Relaxed structures from a DFT study of the (21-31) twin boundary in hcp Ti

They can include metastable forms and reference structures, such as a clean host or a free molecule. Learned potentials proposed many of the starting structures, and made any amorphous part.

One form of the boundary (Ti114), relaxed in r2SCAN:
114
Lattice="5.4893 0 0 2.3609 13.4049 0 0 0 26.8733" pbc="T T T"
Ti 3.002 2.074 0.248
Ti 6.985 8.828 0.34
Ti 5.737 11.36 0.311
Ti 1.875 4.66 0.614
Ti 2.996 11.046 1.107
Ti 4.639 4.392 1.288
Ti 3.413 7.023 1.333
Ti 4.917 0.303 1.364
Ti 4.547 13.304 2.06
Ti 6.172 6.703 2.208
Ti 4.921 9.289 2.282
Ti 0.981 2.51 2.361
Ti 3.655 2.304 3.089
Ti 6.582 11.522 3.14
Ti 2.172 8.889 3.218
Ti 2.786 4.988 3.278
Ti 3.866 11.239 4.008
Ti 0.189 0.465 4.067
Ti 5.621 4.544 4.112
Ti 4.3 7.195 4.209
Ti 2.861 0.089 4.82
Ti 1.541 6.815 5.22
Ti 5.745 9.423 5.33
Ti 1.913 2.71 5.46
Ti 4.641 2.51 5.713
Ti 7.294 11.762 5.756
Ti 3.451 4.96 5.876
Ti 3.041 9.168 5.872
Ti 0.822 0.525 6.912
Ti 4.84 7.373 7.032
Ti 5.853 4.592 7.103
Ti 4.435 11.42 7.079
Ti 3.582 0.431 7.421
Ti 3.353 3.045 8.09
Ti 2.536 6.01 8.068
Ti 1.595 8.882 8.125
Ti 7.139 11.576 8.272
Ti 0.715 2.516 8.888
Ti 4.456 9.402 8.967
Ti 4.315 13.251 9.316
Ti 5.891 7.018 9.513
Ti 4.581 4.684 9.762
Ti 4.875 0.322 9.997
Ti 3.164 7.181 10.242
Ti 2.987 11.173 10.447
Ti 1.812 4.661 10.544
Ti 5.715 11.467 10.802
Ti 2.934 2.141 10.854
Ti 6.859 9.047 11.058
Ti 5.651 2.627 11.713
Ti 4.173 9.107 11.949
Ti 5.252 6.403 12.012
Ti 3.744 13.35 12.023
Ti 4.128 0.245 12.716
Ti 3.554 4.369 12.826
Ti 2.402 7.019 12.832
Ti 2.072 10.964 12.997
Ti 2.114 2.045 13.748
Ti 4.848 11.331 13.685
Ti 0.866 4.576 13.776
Ti 5.976 8.745 14.05
Ti 4.854 2.358 14.544
Ti 3.211 9.013 14.725
Ti 4.437 6.381 14.77
Ti 2.933 13.102 14.8
Ti 3.303 0.101 15.496
Ti 1.678 6.702 15.644
Ti 2.93 4.116 15.718
Ti 6.869 10.895 15.798
Ti 4.195 11.101 16.526
Ti 1.268 1.883 16.577
Ti 5.678 4.516 16.654
Ti 5.064 8.417 16.714
Ti 3.984 2.166 17.445
Ti 2.229 8.861 17.549
Ti 7.661 12.94 17.503
Ti 3.55 6.21 17.646
Ti 4.989 13.316 18.257
Ti 6.309 6.589 18.657
Ti 2.105 3.982 18.766
Ti 5.938 10.695 18.896
Ti 3.209 10.895 19.149
Ti 0.556 1.643 19.193
Ti 4.809 4.237 19.309
Ti 4.4 8.445 19.312
Ti 7.028 12.88 20.349
Ti 3.415 1.985 20.515
Ti 3.011 6.032 20.469
Ti 1.997 8.813 20.54
Ti 4.268 12.974 20.858
Ti 5.314 7.395 21.504
Ti 4.498 10.36 21.527
Ti 6.255 4.523 21.562
Ti 0.711 1.829 21.709
Ti 7.135 10.889 22.324
Ti 3.394 4.003 22.404
Ti 3.535 0.154 22.752
Ti 1.959 6.387 22.95
Ti 3.27 8.721 23.199
Ti 2.975 13.082 23.433
Ti 4.686 6.223 23.679
Ti 4.864 2.232 23.883
Ti 6.038 8.744 23.981
Ti 2.136 1.938 24.239
Ti 4.916 11.264 24.291
Ti 0.992 4.358 24.494
Ti 2.199 10.778 25.149
Ti 3.677 4.298 25.385
Ti 2.598 7.002 25.449
Ti 4.106 0.055 25.46
Ti 3.723 13.16 26.153
Ti 5.448 6.386 26.269
Ti 4.296 9.036 26.263
Ti 5.778 2.441 26.434

One form of the boundary (Ti114), relaxed in r2SCAN:
114
Lattice="5.4893 0 0 2.3609 13.4049 0 0 0 26.873" pbc="T T T"
Ti 4.855 2.358 0.054
Ti 5.977 8.744 0.549
Ti 0.867 4.576 0.822
Ti 2.114 2.044 0.85
Ti 4.849 11.33 0.913
Ti 2.072 10.964 1.601
Ti 3.555 4.368 1.773
Ti 2.404 7.018 1.766
Ti 4.128 0.244 1.882
Ti 5.253 6.404 2.585
Ti 4.173 9.107 2.65
Ti 3.745 13.35 2.575
Ti 5.652 2.626 2.885
Ti 6.859 9.046 3.54
Ti 2.934 2.141 3.744
Ti 5.714 11.467 3.796
Ti 1.811 4.661 4.054
Ti 2.986 11.173 4.152
Ti 3.164 7.181 4.356
Ti 4.874 0.322 4.601
Ti 4.579 4.684 4.835
Ti 5.89 7.018 5.086
Ti 4.314 13.251 5.282
Ti 4.455 9.402 5.632
Ti 0.714 2.516 5.71
Ti 7.138 11.576 6.326
Ti 3.351 3.045 6.508
Ti 2.536 6.01 6.531
Ti 1.593 8.882 6.474
Ti 3.58 0.431 7.177
Ti 5.852 4.592 7.495
Ti 4.434 11.42 7.519
Ti 4.838 7.372 7.567
Ti 0.821 0.525 7.686
Ti 3.449 4.96 8.723
Ti 3.04 9.168 8.726
Ti 7.293 11.762 8.842
Ti 4.64 2.511 8.885
Ti 1.911 2.71 9.139
Ti 5.744 9.422 9.268
Ti 1.54 6.815 9.377
Ti 2.86 0.089 9.778
Ti 4.299 7.196 10.39
Ti 0.188 0.466 10.532
Ti 5.619 4.544 10.486
Ti 3.865 11.239 10.59
Ti 2.784 4.988 11.32
Ti 2.17 8.889 11.38
Ti 3.654 2.305 11.509
Ti 6.581 11.523 11.458
Ti 0.98 2.511 12.237
Ti 4.918 9.289 12.316
Ti 6.171 6.703 12.391
Ti 4.546 13.305 12.538
Ti 4.916 0.304 13.235
Ti 4.638 4.393 13.31
Ti 3.412 7.024 13.265
Ti 2.995 11.047 13.491
Ti 1.873 4.661 13.986
Ti 3.001 2.075 14.35
Ti 6.983 8.829 14.258
Ti 5.736 11.361 14.287
Ti 5.778 2.441 15.038
Ti 5.446 6.387 15.203
Ti 4.295 9.037 15.21
Ti 3.723 13.16 15.319
Ti 4.106 0.055 16.012
Ti 2.597 7.001 16.022
Ti 3.677 4.297 16.086
Ti 2.199 10.779 16.322
Ti 0.992 4.359 16.977
Ti 2.136 1.938 17.232
Ti 4.916 11.264 17.18
Ti 6.039 8.744 17.491
Ti 4.864 2.232 17.589
Ti 4.686 6.224 17.793
Ti 2.976 13.083 18.038
Ti 3.271 8.721 18.272
Ti 1.96 6.387 18.522
Ti 3.536 0.154 18.719
Ti 3.396 4.003 19.068
Ti 7.136 10.889 19.147
Ti 0.712 1.829 19.763
Ti 6.257 4.523 19.91
Ti 4.499 10.36 19.944
Ti 5.314 7.395 19.967
Ti 4.27 12.974 20.613
Ti 1.998 8.813 20.931
Ti 3.416 1.985 20.956
Ti 3.012 6.033 21.003
Ti 7.029 12.88 21.122
Ti 4.81 4.237 22.163
Ti 4.401 8.445 22.159
Ti 0.557 1.643 22.279
Ti 3.211 10.894 22.321
Ti 5.939 10.695 22.575
Ti 2.106 3.982 22.704
Ti 6.31 6.589 22.813
Ti 4.99 13.316 23.215
Ti 3.551 6.209 23.826
Ti 2.232 8.861 23.922
Ti 3.985 2.166 24.026
Ti 7.663 12.939 23.968
Ti 5.68 4.516 24.817
Ti 5.066 8.417 24.757
Ti 1.269 1.882 24.895
Ti 4.196 11.1 24.945
Ti 6.87 10.894 25.673
Ti 2.932 4.116 25.753
Ti 1.68 6.702 25.827
Ti 3.304 0.1 25.975
Ti 4.438 6.381 26.701
Ti 3.212 9.012 26.746
Ti 2.934 13.101 26.671

One form of the boundary (Ti122), relaxed in r2SCAN:
122
Lattice="5.4893 0 0 2.3609 13.4049 0 0 0 28.759" pbc="T T T"
Ti 2.976 1.111 0.29
Ti 1.468 7.807 0.378
Ti 5.724 10.39 0.452
Ti 1.743 3.735 0.55
Ti 4.446 3.422 1.278
Ti 7.38 12.718 1.338
Ti 3.576 6.091 1.404
Ti 2.95 10.082 1.359
Ti 4.663 12.386 2.157
Ti 0.982 1.636 2.276
Ti 6.384 5.734 2.307
Ti 5.054 8.357 2.349
Ti 3.655 1.226 3.051
Ti 2.311 7.986 3.328
Ti 6.523 10.585 3.519
Ti 2.676 3.864 3.62
Ti 5.413 3.682 3.891
Ti 2.606 12.899 3.932
Ti 4.204 6.119 4.026
Ti 3.82 10.314 4.03
Ti 1.578 1.697 5.104
Ti 5.612 8.507 5.183
Ti 1.115 5.747 5.289
Ti 5.193 12.589 5.256
Ti 4.343 1.602 5.62
Ti 3.318 7.138 6.232
Ti 4.121 4.211 6.271
Ti 2.374 10.021 6.278
Ti 2.412 12.726 6.441
Ti 1.476 3.681 7.076
Ti 5.24 10.552 7.109
Ti 2.714 1.008 7.499
Ti 6.674 8.151 7.666
Ti 5.341 5.832 7.987
Ti 5.637 1.476 8.179
Ti 3.961 8.343 8.385
Ti 3.756 12.319 8.603
Ti 2.576 5.815 8.74
Ti 3.699 3.296 9.04
Ti 6.488 12.622 8.974
Ti 2.126 10.182 9.209
Ti 0.927 3.751 9.894
Ti 4.93 10.271 10.104
Ti 2.152 1.084 10.197
Ti 6.058 7.588 10.207
Ti 4.896 1.392 10.911
Ti 4.34 5.493 11.028
Ti 3.258 8.135 10.976
Ti 2.851 12.11 11.165
Ti 5.618 12.478 11.837
Ti 2.863 3.179 11.929
Ti 1.629 5.716 11.924
Ti 6.788 9.863 12.127
Ti 5.618 3.47 12.788
Ti 4.061 10.163 12.901
Ti 1.321 0.862 12.992
Ti 5.204 7.546 13.01
Ti 4.048 1.234 13.7
Ti 2.439 7.816 13.737
Ti 3.666 5.207 13.885
Ti 2.112 11.967 13.915
Ti 4.874 12.294 14.67
Ti 2.127 3.015 14.832
Ti 6.383 5.598 14.758
Ti 6.107 9.67 14.93
Ti 0.47 0.687 15.718
Ti 4.9 3.322 15.739
Ti 3.404 9.983 15.658
Ti 4.275 7.314 15.784
Ti 3.187 1.019 16.537
Ti 2.797 5.048 16.729
Ti 1.467 7.671 16.687
Ti 6.868 11.769 16.656
Ti 4.195 12.179 17.431
Ti 5.539 5.419 17.708
Ti 1.328 2.82 17.898
Ti 5.174 9.541 17.999
Ti 5.244 0.506 18.312
Ti 2.437 9.723 18.271
Ti 4.03 3.091 18.409
Ti 3.646 7.286 18.406
Ti 6.272 11.708 19.484
Ti 2.657 0.816 19.636
Ti 2.238 4.897 19.562
Ti 6.736 7.658 19.669
Ti 3.507 11.803 19.999
Ti 4.532 6.267 20.612
Ti 5.477 3.384 20.657
Ti 3.729 9.194 20.651
Ti 5.438 0.679 20.821
Ti 2.61 2.853 21.488
Ti 6.374 9.723 21.456
Ti 5.136 12.396 21.878
Ti 1.176 5.254 22.046
Ti 2.509 7.573 22.367
Ti 2.213 11.929 22.559
Ti 3.89 5.062 22.765
Ti 4.094 1.086 22.982
Ti 5.274 7.59 23.119
Ti 1.362 0.783 23.354
Ti 4.151 10.109 23.419
Ti 5.724 3.223 23.589
Ti 6.923 9.654 24.274
Ti 2.92 3.134 24.484
Ti 1.792 5.816 24.587
Ti 5.698 12.321 24.576
Ti 2.954 12.013 25.29
Ti 4.592 5.27 25.356
Ti 3.51 7.912 25.407
Ti 4.999 1.295 25.544
Ti 2.232 0.927 26.217
Ti 6.221 7.688 26.304
Ti 4.987 10.226 26.308
Ti 1.062 3.542 26.507
Ti 2.233 9.935 27.167
Ti 3.789 3.242 27.28
Ti 2.646 5.859 27.389
Ti 6.529 12.543 27.371
Ti 5.411 5.589 28.117
Ti 3.802 12.171 28.079
Ti 5.738 1.438 28.295
Ti 4.185 8.198 28.264

One form of the boundary (Ti54), relaxed in r2SCAN:
{"group": "P2_1", "cell": {"a": 5.489, "b": 25.389, "c": 6.883, "beta": 103.14}, "sites": [["Ti", "2a", 0.0179, 0.0073, 0.076], ["Ti", "2a", 0.0225, 0.8347, 0.3805], ["Ti", "2a", 0.0551, 0.3111, 0.2906], ["Ti", "2a", 0.0609, 0.6214, 0.347], ["Ti", "2a", 0.0924, 0.1971, 0.3558], ["Ti", "2a", 0.1092, 0.616, 0.942], ["Ti", "2a", 0.1109, 0.0111, 0.6896], ["Ti", "2a", 0.1318, 0.7995, 0.0722], ["Ti", "2a", 0.1346, 0.4393, 0.6341], ["Ti", "2a", 0.153, 0.9015, 0.0996], ["Ti", "2a", 0.1858, 0.7267, 0.3791], ["Ti", "2a", 0.1875, 0.2076, 0.9783], ["Ti", "2a", 0.2219, 0.4264, 0.2474], ["Ti", "2a", 0.2404, 0.079, 0.3939], ["Ti", "2a", 0.2689, 0.8991, 0.7202], ["Ti", "2a", 0.2736, 0.5469, 0.66], ["Ti", "2a", 0.3026, 0.7134, 0.9872], ["Ti", "2a", 0.3637, 0.2628, 0.6869], ["Ti", "2a", 0.3679, 0.0854, 0.0038], ["Ti", "2a", 0.3689, 0.351, 0.9599], ["Ti", "2a", 0.3773, 0.5391, 0.2696], ["Ti", "2a", 0.3812, 0.968, 0.4196], ["Ti", "2a", 0.4316, 0.657, 0.6843], ["Ti", "2a", 0.4436, 0.1525, 0.7034], ["Ti", "2a", 0.4703, 0.358, 0.5672], ["Ti", "2a", 0.4846, 0.7754, 0.7248], ["Ti", "2a", 0.4888, 0.4706, 0.9738]]}

One form of the boundary (Ti52), relaxed in r2SCAN:
{"group": "P2_1/c", "cell": {"a": 5.489, "b": 24.795, "c": 7.767, "beta": 120.35}, "sites": [["Ti", "4e", 0.0479, 0.1663, 0.0897], ["Ti", "4e", 0.0779, 0.7294, 0.7684], ["Ti", "4e", 0.1238, 0.1109, 0.7222], ["Ti", "4e", 0.1336, 0.1924, 0.4807], ["Ti", "4e", 0.1611, 0.0797, 0.3867], ["Ti", "4e", 0.2002, 0.0458, 0.0401], ["Ti", "4e", 0.2542, 0.0002, 0.6956], ["Ti", "4e", 0.28, 0.5324, 0.8557], ["Ti", "4e", 0.3213, 0.57, 0.5059], ["Ti", "4e", 0.3749, 0.619, 0.1676], ["Ti", "4e", 0.3881, 0.6399, 0.8069], ["Ti", "4e", 0.4857, 0.2325, 0.3098], ["Ti", "4e", 0.4905, 0.1787, 0.9929]]}

One form of the boundary (Ti52), relaxed in r2SCAN:
{"group": "P2_1/c", "cell": {"a": 6.883, "b": 24.543, "c": 5.489, "beta": 103.14}, "sites": [["Ti", "4e", 0.0082, 0.1946, 0.9591], ["Ti", "4e", 0.0092, 0.5776, 0.688], ["Ti", "4e", 0.0292, 0.0407, 0.3269], ["Ti", "4e", 0.0406, 0.1641, 0.4741], ["Ti", "4e", 0.2792, 0.6161, 0.4079], ["Ti", "4e", 0.2907, 0.7338, 0.2815], ["Ti", "4e", 0.2992, 0.5021, 0.5591], ["Ti", "4e", 0.3144, 0.2282, 0.3386], ["Ti", "4e", 0.3163, 0.1144, 0.2213], ["Ti", "4e", 0.33, 0.6487, 0.929], ["Ti", "4e", 0.3572, 0.5356, 0.0709], ["Ti", "4e", 0.3822, 0.0763, 0.7212], ["Ti", "4e", 0.4146, 0.1815, 0.8556]]}

One form of the boundary (Ti106), relaxed in r2SCAN:
106
Lattice="5.4893 0 0 2.3609 13.4049 0 0 0 24.9938" pbc="T T T"
Ti 5.825 6.633 0.133
Ti 4.202 13.246 0.103
Ti 4.586 9.189 0.205
Ti 0.634 2.478 0.363
Ti 1.835 8.863 1.048
Ti 3.381 2.127 1.104
Ti 2.154 4.742 1.221
Ti 6.111 11.467 1.292
Ti 4.843 4.525 2.02
Ti 5.419 0.322 2.143
Ti 3.936 7.165 2.128
Ti 3.354 11.073 2.081
Ti 2.683 0.048 2.975
Ti 1.377 2.72 3.045
Ti 1.283 6.73 3.015
Ti 5.464 9.359 3.109
Ti 4.062 2.291 3.814
Ti 2.699 9.016 4.082
Ti 6.93 11.626 4.27
Ti 3.071 4.91 4.371
Ti 0.626 0.559 4.732
Ti 5.801 4.732 4.667
Ti 4.603 7.164 4.756
Ti 4.223 11.355 4.76
Ti 1.982 2.751 5.859
Ti 6.013 9.559 5.939
Ti 3.23 0.225 6.011
Ti 1.509 6.801 6.023
Ti 4.741 2.661 6.392
Ti 3.708 8.186 6.974
Ti 2.779 11.077 7.018
Ti 4.507 5.27 7.05
Ti 0.444 0.381 7.219
Ti 1.865 4.731 7.835
Ti 5.644 11.61 7.867
Ti 3.099 2.064 8.256
Ti 7.082 9.214 8.415
Ti 5.762 6.901 8.718
Ti 0.527 2.534 8.958
Ti 4.354 9.401 9.123
Ti 4.158 13.385 9.358
Ti 3 6.869 9.486
Ti 4.515 0.281 9.751
Ti 4.066 4.344 9.816
Ti 2.542 11.249 9.953
Ti 1.275 4.831 10.649
Ti 5.335 11.331 10.839
Ti 6.448 8.631 10.925
Ti 2.517 2.166 10.957
Ti 5.272 2.446 11.717
Ti 3.643 9.197 11.721
Ti 4.752 6.566 11.835
Ti 3.251 13.199 11.906
Ti 3.649 0.159 12.6
Ti 2.026 6.772 12.63
Ti 3.264 4.216 12.702
Ti 7.216 10.927 12.86
Ti 6.016 4.542 13.545
Ti 4.469 11.278 13.601
Ti 5.696 8.662 13.718
Ti 1.739 1.938 13.789
Ti 3.008 8.88 14.517
Ti 4.496 2.332 14.578
Ti 3.914 6.24 14.624
Ti 2.431 13.083 14.64
Ti 6.567 6.675 15.512
Ti 6.473 10.685 15.542
Ti 5.168 13.357 15.472
Ti 2.386 4.045 15.605
Ti 3.788 11.114 16.311
Ti 5.151 4.389 16.579
Ti 0.92 1.779 16.766
Ti 4.779 8.495 16.868
Ti 2.05 8.673 17.164
Ti 7.224 12.846 17.229
Ti 3.628 2.05 17.257
Ti 3.247 6.241 17.253
Ti 1.837 3.846 18.436
Ti 5.869 10.654 18.356
Ti 6.341 6.603 18.52
Ti 4.62 13.18 18.508
Ti 3.109 10.743 18.889
Ti 5.072 2.328 19.515
Ti 4.142 5.219 19.47
Ti 3.343 8.135 19.547
Ti 7.407 13.024 19.716
Ti 5.985 8.674 20.332
Ti 2.206 1.795 20.364
Ti 4.751 11.341 20.753
Ti 0.769 4.191 20.911
Ti 2.089 6.504 21.215
Ti 7.323 10.871 21.455
Ti 3.496 4.004 21.62
Ti 3.693 0.02 21.855
Ti 4.85 6.536 21.983
Ti 3.336 13.124 22.248
Ti 3.784 9.061 22.313
Ti 5.308 2.156 22.45
Ti 6.575 8.574 23.146
Ti 2.515 2.074 23.336
Ti 1.403 4.774 23.422
Ti 5.334 11.239 23.454
Ti 4.207 4.207 24.217
Ti 2.578 10.959 24.214
Ti 3.098 6.839 24.332
Ti 4.599 0.206 24.403

The cleaved cell (Ti114, net moment 1 μB), relaxed in r2SCAN:
114
Lattice="5.4893 0 0 2.3609 13.4049 0 0 0 39.8733" pbc="T T F"
Ti 2.6 5.198 6.892
Ti 6.564 11.882 6.872
Ti 3.667 2.182 7.009
Ti 2.087 8.877 7.054
Ti 0.957 2.813 7.721
Ti 4.883 9.511 7.727
Ti 1.96 0.021 7.805
Ti 5.852 6.753 7.843
Ti 4.772 0.353 8.658
Ti 3.182 7.045 8.703
Ti 4.407 4.47 8.759
Ti 2.861 11.165 8.778
Ti 1.661 4.81 9.543
Ti 5.618 11.503 9.514
Ti 2.826 2.14 9.652
Ti 6.746 8.842 9.712
Ti 5.594 2.53 10.443
Ti 4.05 9.213 10.451
Ti 3.656 13.271 10.619
Ti 5.177 6.566 10.669
Ti 4.043 0.226 11.427
Ti 3.603 4.295 11.545
Ti 2.426 6.922 11.497
Ti 2.071 10.98 11.551
Ti 0.864 4.602 12.423
Ti 4.827 11.305 12.365
Ti 2.052 1.999 12.476
Ti 5.946 8.694 12.573
Ti 4.796 2.341 13.279
Ti 3.196 8.999 13.289
Ti 2.89 13.076 13.429
Ti 4.407 6.359 13.482
Ti 3.269 0.053 14.199
Ti 1.65 6.732 14.308
Ti 2.886 4.13 14.418
Ti 6.854 10.844 14.424
Ti 4.169 11.111 15.189
Ti 1.234 1.833 15.255
Ti 5.654 4.478 15.32
Ti 5.042 8.454 15.34
Ti 3.944 2.151 16.137
Ti 2.23 8.842 16.206
Ti 7.618 12.908 16.165
Ti 3.543 6.201 16.31
Ti 4.943 13.294 16.958
Ti 6.292 6.582 17.277
Ti 2.084 3.96 17.462
Ti 5.935 10.684 17.537
Ti 3.203 10.892 17.812
Ti 0.536 1.631 17.861
Ti 4.79 4.233 17.977
Ti 4.395 8.447 17.959
Ti 7.009 12.852 19.008
Ti 2.993 6.043 19.122
Ti 3.422 1.979 19.196
Ti 1.999 8.815 19.21
Ti 4.256 12.968 19.568
Ti 6.237 4.54 20.229
Ti 5.291 7.412 20.16
Ti 4.501 10.356 20.196
Ti 0.718 1.859 20.392
Ti 3.398 3.988 21.034
Ti 7.142 10.891 20.995
Ti 3.559 0.151 21.436
Ti 1.928 6.418 21.603
Ti 3.269 8.731 21.893
Ti 2.984 13.077 22.128
Ti 4.665 6.204 22.321
Ti 4.868 2.24 22.573
Ti 6.026 8.746 22.652
Ti 2.135 1.931 22.916
Ti 4.923 11.268 22.978
Ti 1.014 4.369 23.147
Ti 2.191 10.82 23.815
Ti 3.709 4.293 24.072
Ti 2.581 6.972 24.114
Ti 4.114 0.073 24.151
Ti 3.718 13.181 24.847
Ti 5.403 6.427 24.91
Ti 4.256 9.077 24.934
Ti 5.79 2.451 25.136
Ti 3.012 2.083 25.801
Ti 6.961 8.841 25.792
Ti 5.732 11.404 25.892
Ti 1.841 4.695 26.101
Ti 2.964 11.068 26.676
Ti 4.575 4.4 26.845
Ti 3.39 7.029 26.894
Ti 4.955 0.297 26.963
Ti 6.147 6.714 27.713
Ti 4.55 13.372 27.667
Ti 4.978 9.336 27.769
Ti 1.07 2.608 27.909
Ti 3.806 2.284 28.623
Ti 2.239 8.993 28.666
Ti 6.54 11.613 28.764
Ti 2.651 4.943 28.892
Ti 3.77 11.267 29.482
Ti 5.371 4.587 29.624
Ti 0.259 0.521 29.845
Ti 4.202 7.231 29.75
Ti 2.992 0.142 30.474
Ti 1.443 6.909 30.496
Ti 5.651 9.499 30.58
Ti 1.847 2.779 30.665
Ti 4.564 2.569 31.395
Ti 2.86 9.039 31.471
Ti 7.416 11.779 31.506
Ti 3.481 5.3 31.609
Ti 6.172 4.63 32.286
Ti 4.632 11.52 32.315
Ti 5.174 7.616 32.393
Ti 1.208 0.938 32.472
Ti 4.07 0.363 33.002

The cleaved cell (Ti114, net moment 9.7 μB), relaxed in r2SCAN:
114
Lattice="5.4893 0 0 2.3609 13.4049 0 0 0 39.8733" pbc="T T F"
Ti 6.803 11.075 6.804
Ti 4.506 9.652 7.454
Ti 4.418 12.937 7.473
Ti 1.142 2.58 7.589
Ti 5.827 6.757 7.651
Ti 4.773 0.43 8.253
Ti 4.33 4.309 8.329
Ti 3.219 7.071 8.402
Ti 2.876 11.267 8.81
Ti 6.832 8.927 9.202
Ti 1.631 4.752 9.277
Ti 2.93 2.18 9.446
Ti 5.607 11.38 9.361
Ti 1.352 0.005 10.208
Ti 5.623 2.569 10.159
Ti 4.132 9.006 10.183
Ti 5.147 6.407 10.282
Ti 4.133 0.144 11.079
Ti 2.365 6.961 11.105
Ti 3.62 4.302 11.226
Ti 2.082 10.855 11.336
Ti 4.811 11.344 12.068
Ti 2.107 1.966 12.164
Ti 0.908 4.595 12.16
Ti 5.963 8.717 12.303
Ti 4.825 2.328 12.947
Ti 3.212 8.961 13.048
Ti 4.411 6.367 13.089
Ti 2.921 13.102 13.154
Ti 3.304 0.047 13.899
Ti 1.679 6.7 13.989
Ti 2.93 4.106 14.123
Ti 6.873 10.847 14.113
Ti 1.266 1.845 14.943
Ti 4.194 11.083 14.88
Ti 5.679 4.501 14.999
Ti 5.071 8.415 15.038
Ti 3.983 2.134 15.829
Ti 2.242 8.851 15.904
Ti 7.648 12.893 15.868
Ti 3.566 6.212 15.989
Ti 4.969 13.287 16.645
Ti 6.32 6.577 16.995
Ti 2.111 3.954 17.133
Ti 5.952 10.678 17.244
Ti 3.225 10.883 17.515
Ti 0.569 1.623 17.56
Ti 4.811 4.228 17.653
Ti 4.412 8.436 17.653
Ti 7.036 12.845 18.705
Ti 3.024 6.033 18.812
Ti 3.451 1.973 18.881
Ti 2.018 8.806 18.906
Ti 4.283 12.956 19.26
Ti 6.259 4.53 19.908
Ti 5.311 7.404 19.855
Ti 4.517 10.344 19.9
Ti 0.749 1.847 20.088
Ti 3.421 3.975 20.723
Ti 7.16 10.881 20.695
Ti 3.582 0.14 21.129
Ti 1.952 6.406 21.291
Ti 3.288 8.716 21.585
Ti 3.01 13.066 21.825
Ti 4.686 6.188 22.012
Ti 4.894 2.227 22.259
Ti 6.045 8.733 22.35
Ti 2.165 1.916 22.617
Ti 4.944 11.256 22.681
Ti 1.041 4.356 22.83
Ti 2.218 10.791 23.513
Ti 4.145 0.052 23.845
Ti 3.731 4.279 23.767
Ti 2.599 6.97 23.804
Ti 5.424 6.405 24.602
Ti 4.281 9.051 24.642
Ti 3.751 13.167 24.554
Ti 5.823 2.434 24.813
Ti 3.048 2.072 25.501
Ti 6.982 8.822 25.518
Ti 5.77 11.384 25.583
Ti 1.866 4.681 25.788
Ti 3.016 11.06 26.363
Ti 4.61 4.357 26.535
Ti 3.421 6.996 26.581
Ti 4.977 0.296 26.663
Ti 6.153 6.7 27.421
Ti 4.582 13.337 27.366
Ti 4.977 9.309 27.516
Ti 1.083 2.563 27.595
Ti 2.248 8.942 28.349
Ti 3.812 2.273 28.375
Ti 6.577 11.572 28.425
Ti 2.656 4.937 28.513
Ti 3.817 11.259 29.246
Ti 5.41 4.542 29.313
Ti 0.306 0.499 29.484
Ti 4.225 7.196 29.471
Ti 3.007 0.11 30.195
Ti 1.446 6.834 30.277
Ti 1.891 2.785 30.44
Ti 5.784 9.491 30.359
Ti 3.04 9.159 31.127
Ti 4.617 2.445 31.163
Ti 7.306 11.731 31.218
Ti 3.396 5.045 31.275
Ti 6.074 4.718 32.123
Ti 4.487 11.42 32.073
Ti 1.16 0.785 32.205
Ti 5.062 7.509 32.202
Ti 3.849 0.161 32.86
Ti 2.284 6.876 32.916
Ti 6.736 9.871 33.013
Ti 2.83 3.174 33.069
